Calculated properties

At the r2SCAN level, BaAgO2 [P4/mmm] shows a ΔEf of -1.62 eV/atom.